Simulation summary

HfZrTi₂O₈ [P2] was studied in DFT-PBEsol, where its Zr–neighbour distance averaged over the 6 closest atoms equals 2.076 Å and its Hf–neighbour distance averaged over the 6 closest atoms equals 2.058 Å.
Within DFT-PBEsol, BaSrHfZrO6 [Pmmm] is found to have a Zr–neighbour distance averaged over the 6 closest atoms of 2.075 Å.